Computed values

LaRhGe, (11-20) film, ~8 Å thick, indexed on the ordered crystal's axes, outermost Ge replaced by Sn by HSE06 => calculated VBM–CBM gap 0.00 eV